DFT results

Crystal, Space group, Functional, Result, observed
NaVB4, P6/mmm, r²SCAN, density 3.44 g/cm³; cohesive energy 5.48 eV/atom; states at Fermi level 0.098 per eV per atom, -
Pb2(PF6)F3, "P321, trigonal", r2SCAN+rVV10, density 5.56 g/cm³; energy above competing phases 38 meV/atom; cohesive energy 4.20 eV/atom, -
Li12AcHg, "Fm-3c, cubic", r²SCAN, density 2.71 g/cm³; cohesive energy 1.69 eV/atom, -
Hg8Sb3O4F15, "P1, triclinic", r²SCAN, density 6.57 g/cm³; cohesive energy 2.91 eV/atom, -
LaNiNH, "P42/mmc, tetragonal", r²SCAN, density 7.00 g/cm³; cohesive energy 4.71 eV/atom; states at Fermi level 0.261 per eV per atom, -
ZnGa2As3H3Se, "Cmc21, orthorhombic", r²SCAN, density 4.41 g/cm³; energy above competing phases 87 meV/atom; cohesive energy 2.79 eV/atom, -
MoNiB2, Pnma, r²SCAN, density 8.02 g/cm³; energy above competing phases -4 meV/atom; states at Fermi level 0.28 per eV per atom, -
Ba2Mg2WSb2O12, "C2/m, monoclinic", r²SCAN, density 5.37 g/cm³; energy above competing phases 67 meV/atom; cohesive energy 5.33 eV/atom, -
SrAg2GeSe4, "I222, orthorhombic", r2SCAN+rVV10, density 5.72 g/cm³; cohesive energy 3.68 eV/atom, -
NbSeBr3, "P63/m, hexagonal", r2SCAN+D4, density 3.64 g/cm³; energy above competing phases 190 meV/atom, -
Li2NH, "Pnma, orthorhombic", r²SCAN, density 1.44 g/cm³; energy above competing phases -21 meV/atom, "Li2NH (anti-fluorite, Fm-3m): density = 1.48 g/cm³"
Co2AsP3, "P21, monoclinic", r²SCAN, density 5.84 g/cm³; energy above competing phases 13 meV/atom; cohesive energy 4.20 eV/atom, -